Calculated properties

CMoNNb (P4/mmm); SevenNet-l3i5 (machine-learned potential); E_form -0.36 eV per atom
Ag3Au (R-3m); revPBE+D3(BJ) (remark: doubtful: it includes the strain energy of another functional's geometry); E_form -0.03 eV per atom
CdCl4Pb (P4/mmm); LDA; E_form -1.17 eV per atom
Sc2YN3 (Immm); PBE; E_form -1.78 eV per atom